Calculated properties

tetragonal In3P2As [P-4m2] by r²SCAN → unit-cell edge length a 4.226 angstrom, unit-cell edge length c 17.90 angstrom, crystal density 5.001 g cm⁻³, average nearest-neighbor distance 2.577 angstrom
tetragonal Ga4AlP5 [I-4m2] by GGA-PBEsol → theoretical energy gap 1.4 eV
AuCd-type MoPt, -2.4% biaxial strain in the (010) plane, other dimensions held by SevenNet-l3i5 (machine-learned potential) → lowest Γ-point phonon frequency excluding acoustic modes (imaginary reported as negative) 56.56 1/cm
trigonal BaLaNi2As2 [P-3m1] by GGA-PBEsol → average DOS within approximately ±0.2 eV of the Fermi level 0.469 states/eV per atom, shear modulus (VRH average) 38.75 GPa, Young's modulus (Voigt–Reuss–Hill average) 100.8 GPa, second-order elastic constant C11 148.2 GPa, second-order elastic constant C12 75.40 GPa, second-order elastic constant C13 50.29 GPa
tetragonal Na2BaSrP2 [P-4m2] by r2SCAN+D3(BJ) → ε(0) 10
tetragonal Ca4PBiO [I4mm] by GGA-PBEsol (remark: doubtful) → ⟨ε∞⟩ 9.462, static refractive index n(0) averaged over directions 3.076
trigonal YScCu2Ga2 [P-3m1] by GGA-PBEsol → average DOS within approximately ±0.2 eV of the Fermi level 0.487 states/eV per atom, shear modulus (VRH average) 61.54 GPa, Young's modulus (Voigt–Reuss–Hill average) 152.6 GPa, second-order elastic constant C11 213.1 GPa, second-order elastic constant C12 67.55 GPa, second-order elastic constant C13 47.88 GPa
rhombohedral InGa7As8 [R3m] by HSE12s → theoretical energy gap 1.0 eV
rhombohedral CsErS2 [R-3m], +1.2% biaxial strain in the (0001) plane by r²SCAN → net spin moment 0.8 μB/atom
cubic LiNi2Si [Fm-3m] by PET-OMat-S (machine-learned potential) → lowest Γ-point phonon frequency excluding acoustic modes (imaginary reported as negative) 199.0 1/cm
trigonal YAgSe2 [P-3m1] by PET-OMAD-S+D3(BJ) (machine-learned potential) → lowest Γ-point phonon frequency excluding acoustic modes (imaginary reported as negative) 66.32 1/cm
ZrSi2-type hafnium digermanide, +1% uniaxial strain along [001] by GGA-PBEsol → lowest Γ-point phonon frequency excluding acoustic modes (imaginary reported as negative) 74.31 1/cm